Simulation summary

## gaseous GaCl3(NHMe2)⁻, doublet, anion of: trichloro(dimethylamine)gallium
ωB97X-D3(BJ) results
widest Cl–Ga–N angle: 93 deg

## gaseous GaCl3(py)⁺, doublet, cation of: trichloro(pyridine)gallium
ωB97X-D3(BJ) results
widest Cl–Ga–N angle: 113 deg